Computed values

S on the Si site at the (110) twin boundary in MnP-type NiSi, 1.47 solute atoms per nm² by r2SCAN (remark: not checked against measurements) -> E_seg (best site, relative to the matching site in bulk NiSi, negative if bound) -0.30 eV